First-principles data

| Crystal | Case | Method | Remark | Result |
|---|---|---|---|---|
| metathesis reaction Ti(CH3)2I2 + Al(CH3)3 → Ti(CH3)3I + Al(CH3)2I in the gas phase | - | PW6B95-D3(BJ)//ωB97X-D3(BJ) | not checked against measurements | reaction enthalpy at 298 K 20.9 kJ/mol |
| gas-phase reaction Sn(N(CH3)2)4 + OH → Sn(CH3NCH2)(N(CH3)2)3 + H2O | - | r²SCAN-D4//ωB97X-D3(BJ) | - | reaction enthalpy at 298 K -120.4 kJ/mol |
| gas-phase abstraction Ru(EtCp)(dmpd) + F → Ru(cyclo[C(CH2CH2)CHCHCHCH])(dmpd) + HF | dmpd: 2,4-dimethylpentadienyl | r²SCAN-D4//ωB97X-D3(BJ) | the same calculation in ωB97M-V missed its lab check on transition metals' reaction enthalpies | reaction enthalpy at 298 K -101.3 kJ/mol |
| SiCl4 + CH3C(O)OH → SiCl3OC(CH3)(O) + HCl (gas-phase protonolysis) | - | ωB97M-V//ωB97X-D3(BJ) | - | reaction enthalpy at 298 K -3.1 kJ/mol; Gibbs energy of reaction at 100 °C and 1 bar 1.6 kJ/mol; Gibbs energy of reaction at 200 °C and 1 bar 3.2 kJ/mol; Gibbs energy of reaction at 300 °C and 1 bar 4.8 kJ/mol; Gibbs energy of reaction at 400 °C and 1 bar 6.3 kJ/mol |
| MoCl3I2 + HI → MoCl2I3 + HCl (gas-phase protonolysis) | - | PBE0-D3(BJ)//ωB97X-D3(BJ) | the same calculation in ωB97M-V missed its lab check on transition metals' reaction enthalpies | reaction enthalpy at 298 K -8.0 kJ/mol |
| the gas-phase insertion RuCl2(CO)3 + SiCl2 → Ru(SiCl3)Cl(CO)3 | - | PBE0-D3(BJ)//ωB97X-D3(BJ) | the same calculation in ωB97M-V missed its lab check on transition metals' reaction enthalpies | reaction enthalpy at 298 K -293.0 kJ/mol |
| NbH3F2 + H2 → NbH4F + HF (gas-phase protonolysis) | - | PBE0-D3(BJ)//ωB97X-D3(BJ) | the same calculation in ωB97M-V missed its lab check on transition metals' reaction enthalpies | reaction enthalpy at 298 K 214.8 kJ/mol |
| metathesis reaction BH2Br + AlH3 → BH3 + AlH2Br in the gas phase | - | CCSD(T)//ωB97X-D3(BJ) | not checked against measurements | reaction enthalpy at 298 K -73.1 kJ/mol |
| the gas-phase reaction MoCp2 + SiF(OH)(OSiH3)2 → MoH(OSiF(OSiH3)2)Cp2 | second reactant: a molecular model of a silanol beside a fluoride; surface modeled: silica | r²SCAN-D4//ωB97X-D3(BJ) | not checked against measurements | reaction enthalpy at 298 K -145.4 kJ/mol |
| gas-phase abstraction reaction Al(CH3CH(CH3)O)(CH3)2 + O → Al(CH3CH(CH2)O)(CH3)2 + OH | - | PW6B95-D3(BJ)//ωB97X-D3(BJ) | - | reaction enthalpy at 298 K -0.7 kJ/mol |
| gas-phase reaction Ru(C2H5)Cp(CO)2 + SiCl(OSiH3)3 → Ru(C2H5)Cl(CO)2 + Si(OSiH3)3(cyclo[CHCHCHCHCH]) | second reactant: a molecular model of a chloride; surface modeled: silica | r²SCAN-D4//ωB97X-D3(BJ) | not checked against measurements | reaction enthalpy at 298 K 157.3 kJ/mol |
| vapor-phase ligand redistribution HfI4 + Al(N(CH3)2)3 → Hf(N(CH3)2)I3 + Al(N(CH3)2)2I | - | ωB97M-V//ωB97X-D3(BJ) | not checked against measurements | reaction enthalpy at 298 K -30.6 kJ/mol; Gibbs energy of reaction at 100 °C and 1 bar -44.7 kJ/mol; Gibbs energy of reaction at 200 °C and 1 bar -48.4 kJ/mol; Gibbs energy of reaction at 300 °C and 1 bar -52.1 kJ/mol; Gibbs energy of reaction at 400 °C and 1 bar -55.9 kJ/mol |
| the gas-phase protolysis Nb(CH3)3Cl2 + N2H4 → Nb(NH2NH)(CH3)3Cl + HCl | - | CCSD(T)//ωB97X-D3(BJ) | the same calculation in ωB97M-V missed its lab check on transition metals' reaction enthalpies | reaction enthalpy at 298 K -1.4 kJ/mol |
| Nb(NH2)Cl4 + NH3 → Nb(NH2)2Cl3 + HCl (gas-phase protonolysis) | - | ωB97M-V//ωB97X-D3(BJ) | this method missed its lab check on transition metals' reaction enthalpies | reaction enthalpy at 298 K 41.1 kJ/mol; Gibbs energy of reaction at 100 °C and 1 bar 40.0 kJ/mol; Gibbs energy of reaction at 200 °C and 1 bar 39.3 kJ/mol; Gibbs energy of reaction at 300 °C and 1 bar 38.3 kJ/mol; Gibbs energy of reaction at 400 °C and 1 bar 37.1 kJ/mol |
| the gas-phase protolysis Rh(NH2)2Cl + NH3 → Rh(NH2)3 + HCl | - | PBE0-D3(BJ)//ωB97X-D3(BJ) | the same calculation in ωB97M-V missed its lab check on transition metals' reaction enthalpies | reaction enthalpy at 298 K 54.5 kJ/mol |
| gas-phase silyl group transfer between RuCl4 and Si2Cl6 producing Ru(SiCl3)Cl3 and SiCl4 | - | PW6B95-D3(BJ)//ωB97X-D3(BJ) | not checked against measurements; a ground state's spin is unsure | reaction enthalpy at 298 K -133.6 kJ/mol |
| metathesis reaction SiH3N(CH3)2 + SiF4 → SiH2FN(CH3)2 + SiHF3 in the gas phase | - | ωB97M-V//ωB97X-D3(BJ) | not checked against measurements | reaction enthalpy at 298 K -15.0 kJ/mol; Gibbs energy of reaction at 100 °C and 1 bar -18.2 kJ/mol; Gibbs energy of reaction at 200 °C and 1 bar -18.8 kJ/mol; Gibbs energy of reaction at 300 °C and 1 bar -19.3 kJ/mol; Gibbs energy of reaction at 400 °C and 1 bar -19.8 kJ/mol |
| the gas-phase oxidative addition Pt(acac)2 + CH3OH → PtH(CH3O)(acac)2 | acac: acetylacetonate | r²SCAN-D4//ωB97X-D3(BJ) | the same calculation in ωB97M-V missed its lab check on transition metals' reaction enthalpies | reaction enthalpy at 298 K 60.5 kJ/mol |
| homogeneous gas reaction in which RuH2(PF3)3 oxidatively adds CH3OH to afford RuH3(CH3O)(PF3)3 | - | ωB97M-V//ωB97X-D3(BJ) | this method missed its lab check on transition metals' reaction enthalpies; a species has a lower, rearranged form; a species is a high-lying quintet, not what would really form | reaction enthalpy at 298 K 529.7 kJ/mol; Gibbs energy of reaction at 100 °C and 1 bar 567.6 kJ/mol; Gibbs energy of reaction at 200 °C and 1 bar 579.8 kJ/mol; Gibbs energy of reaction at 300 °C and 1 bar 592.0 kJ/mol; Gibbs energy of reaction at 400 °C and 1 bar 604.3 kJ/mol |
| homogeneous gas reaction in which CoCl2 oxidatively adds SiH2Cl2 to afford CoH(SiHCl2)Cl2 | - | CCSD(T)//ωB97X-D3(BJ) | the same calculation in ωB97M-V missed its lab check on transition metals' reaction enthalpies; a species has a lower, rearranged form | reaction enthalpy at 298 K 215.0 kJ/mol |
| homogeneous gas reaction in which Mo(C6H6)(CO)2 oxidatively adds CH3CH2I to afford Mo(C2H5)(C6H6)I(CO)2 | - | r²SCAN-D4//ωB97X-D3(BJ) | the same calculation in ωB97M-V missed its lab check on transition metals' reaction enthalpies; the path may end in a higher isomer of the product | reaction enthalpy at 298 K -139.8 kJ/mol |
| gas-phase Zr(N(CH3)2)4 + CH3OH → Zr(N(CH3)2)3(CH3O) + HN(CH3)2 | - | PBE0-D3(BJ)//ωB97X-D3(BJ) | the same calculation in ωB97M-V missed its lab check on transition metals' reaction enthalpies | reaction enthalpy at 298 K -67.5 kJ/mol |
| gas-phase silylation Co(EtCp)2 + SiH4 → Co(EtCp)(SiH3) + EtCpH | EtCpH: 1-ethylcyclopentadiene | PBE0-D3(BJ)//ωB97X-D3(BJ) | not checked against measurements | reaction enthalpy at 298 K 127.0 kJ/mol |
| gas-phase ligand exchange WO2Cl2 + Al(N(CH3)2)3 → WO2(N(CH3)2)Cl + Al(N(CH3)2)2Cl | - | r²SCAN-D4//ωB97X-D3(BJ) | not checked against measurements | reaction enthalpy at 298 K -72.4 kJ/mol |
| the gas-phase insertion SiHCl3 + GeH2 → GeH3SiCl3 | - | PW6B95-D3(BJ)//ωB97X-D3(BJ) | - | reaction enthalpy at 298 K -173.5 kJ/mol |
| gas-phase insertion Pt(CH3)3Cp + SiF2 → Pt(SiF2CH3)(CH3)2Cp | - | ωB97M-V//ωB97X-D3(BJ) | this method missed its lab check on transition metals' reaction enthalpies | reaction enthalpy at 298 K -279.8 kJ/mol; Gibbs energy of reaction at 100 °C and 1 bar -210.5 kJ/mol; Gibbs energy of reaction at 200 °C and 1 bar -191.9 kJ/mol; Gibbs energy of reaction at 300 °C and 1 bar -173.6 kJ/mol; Gibbs energy of reaction at 400 °C and 1 bar -155.4 kJ/mol |
| gas-phase ligand exchange Ir(hfac)(CO)2 + Si2H6 → IrH(CO)2 + CF3C(O)CHC(CF3)OSiH2SiH3 | hfac: hexafluoroacetylacetonate | r²SCAN-D4//ωB97X-D3(BJ) | not checked against measurements | reaction enthalpy at 298 K 159.0 kJ/mol |
| gas-phase abstraction from Zn(CH3)2 by NH2 to form Zn(CH2)(CH3) and NH3 | - | PBE0-D3(BJ)//ωB97X-D3(BJ) | - | reaction enthalpy at 298 K -27.2 kJ/mol |
| gas-phase protolysis MoCp2Cl2 + N2H4 → Mo(NH2NH)CpCl2 + CpH | - | PW6B95-D3(BJ)//ωB97X-D3(BJ) | the same calculation in ωB97M-V missed its lab check on transition metals' reaction enthalpies | reaction enthalpy at 298 K 40.4 kJ/mol |
| Hf(OH)2F2 + H2O → Hf(OH)3F + HF (gas-phase protonolysis) | - | PW6B95-D3(BJ)//ωB97X-D3(BJ) | the same calculation in ωB97M-V missed its lab check on transition metals' reaction enthalpies | reaction enthalpy at 298 K 50.6 kJ/mol |
| gas-phase oxidative addition NbCp(CO)3 + CH3CH2I → Nb(C2H5)CpI(CO)3 | - | ωB97M-V//ωB97X-D3(BJ) | this method missed its lab check on transition metals' reaction enthalpies | reaction enthalpy at 298 K -172.4 kJ/mol; Gibbs energy of reaction at 100 °C and 1 bar -102.8 kJ/mol; Gibbs energy of reaction at 200 °C and 1 bar -83.8 kJ/mol; Gibbs energy of reaction at 300 °C and 1 bar -65.0 kJ/mol; Gibbs energy of reaction at 400 °C and 1 bar -46.3 kJ/mol |
| gas-phase ligand exchange Rh(hfac)(CO)2 + Si2H6 → RhH(CO)2 + CF3C(O)CHC(CF3)OSiH2SiH3 | hfac: hexafluoroacetylacetonate | PBE0-D3(BJ)//ωB97X-D3(BJ) | not checked against measurements | reaction enthalpy at 298 K 122.7 kJ/mol |